Formula, Case, Theory, Remark, Result
hydroxylated monoclinic HfO2 (-111) facet with 2.3 terminal OH and 2.3 μ-OH groups per nm², "surface O atom (bonded to H and Hf, and to Zr of the adsorbate; 0.1 Å above the adsorbate-free surface's top heavy atom) beside the adsorbed product of the step O-H* + ZrCl4 → O-ZrCl3* + HCl, coverage 0.76 per nm²", r2SCAN+rVV10, the product may have lower forms, internuclear distance of the oxygen-hydrogen bond 0.96 Å; internuclear distance of the oxygen-hafnium bond 2.15 Å; bond length between surface O and adsorbate Zr 2.07 Å
glassy In2O3, "In atom (bonded to 7 O; to 6 O without the defect; 2.79 Å from the defect) at interstitial H (charge -1; as a hydroxyl; nearest metals In at 2.4 Å, In at 2.5 Å, In at 2.6 Å, In at 2.8 Å and In at 3.1 Å)", HSE06 on r2SCAN geometries, "such values missed their lab check, which had only other elements; a learned potential made the glass; the structure isn't a minimum in HSE06; metals trap two of the electrons, and in HSE06 such forms are almost never as stable as charge +1; includes a lasting rearrangement of the glass; the sign means little, as η is near 1", ¹¹⁵In NQCC (C_Q) 105 MHz
loss of one CH3CH(CH2)CH3 ligand from Al(CH3CH(CH2)CH3)2(acac)* to form Al(CH3CH(CH2)CH3)(acac)* and CH3CH(CH2)CH3* on the Al/Rh termination of RhAl(110), acac: acetylacetonate, harmonic transition-state theory on rev-vdW-DF2, "this method missed its lab check on barriers; only an estimate, as no saddle converged", "log10 of the forward rate coefficient in s⁻¹ at 200 °C 8.4; log10 of the forward rate coefficient in s⁻¹ at 300 °C 9.1; log10 of the forward rate coefficient in s⁻¹ at 400 °C 9.5; log₁₀(k_−1/s⁻¹), reverse step, per site with θ = 1 for each reacting adsorbate, T = 300 °C 4.0; log₁₀ of the surface reaction probability per collision from the gas phase at 300 °C 0.0"
an N dangling bond (backed by three Ga) with added H near the interface of SiO2 on the polar faces of GaN, "1.1 Å into the GaN from interface 2, the N face, (000-1), of GaN against SiO2", DFT-r2SCAN, one site in one model; a lower structure may be missing; not checked against measurements, binding energy (positive if bound) relative to interstitial H 4.8 Å into the GaN (Fermi level at the VBM of GaN) 2.48 eV; binding energy (positive if bound) relative to interstitial H 4.8 Å into the GaN (Fermi level at mid-gap of GaN) 3.67 eV; binding energy (positive if bound) relative to interstitial H 4.8 Å into the GaN (Fermi level at the CBM of GaN) 3.40 eV